Calculated properties

r2SCAN run on amorphous indium gallium zinc oxide with an atomic ratio of In:Ga:Zn = 1:4:1, 12 In atoms, defect-free, quenched sample 3 (remark: not checked against measurements; a learned potential made the glass) finished: standard deviation over atoms of the initial-state In 1s shift = 0.25 eV, lowest initial-state In 1s binding-energy shift (relative to their mean) = -0.44 eV, highest initial-state In 1s binding-energy shift (relative to their mean) = 0.37 eV